Computed values

Calculations on the reaction O-SiH3* + AcOH → O-SiH2(OAc)* + H2 (co-reactant's ligand exchange; following O-H* + SiH3(NiPr2) → O-SiH3* + HNiPr2; the grafted Si is bonded to one O of the surface) on (101) face of α-cristobalite (SiO2) bearing 4.9 single silanols (≡Si–OH) per square nanometre (lateral cell size 1.63 nm²) with HSE06-D3(BJ)//r²SCAN+rVV10 (remark: r2SCAN+rVV10 missed its lab check on barriers) yield an activation energy from the adsorbed state of 1.17 eV, a ΔETS (vs. separated reactants) of 0.32 eV and a reverse activation barrier Ea,r with respect to the adsorbed products of 1.39 eV. With HSE06-D3(BJ)//r²SCAN+rVV10, we obtain for the etch step (*Ge)GeBr3 + HBr(g) → *GeH + GeBr4(g) (HBr breaking the last Ge-Ge back bond; once the site has reacted with 2 HBr) on Br/Ge(100)-(2×1) with Br-Ge-Ge-Br dimers (1.28 nm² slab model) (remark: r2SCAN+rVV10 missed its lab check on barriers; a barrierless path may exist; a higher saddle may lie on the way; includes the strain of a crowded layer; the saddle covers only a later part of the step) an activation energy from the adsorbed state of 0.96 eV, a ΔETS vs. isolated reactants of 0.73 eV and a maximum energy increase from any state to any later state along the reaction path, counting desorption of 0.96 eV. With RPBE//r²SCAN+rVV10, we obtain for the reaction Si2H6(g) → Si2H5* + H* (dissociative adsorption) at two top atoms that face each other across a trough (bare Si and bare Si) on otherwise hydrogen-terminated Si(110) surface (lateral cell area of 1.25 nm²) (remark: r2SCAN+rVV10 missed its lab check on barriers; a barrierless path may exist) an activation energy from the adsorbed state of 0.28 eV, an energy of the transition state above the separated reactants of 0.45 eV, a backward reaction barrier of 2.22 eV and a maximum uphill energy along the reaction pathway, from any state to any later one of 0.45 eV.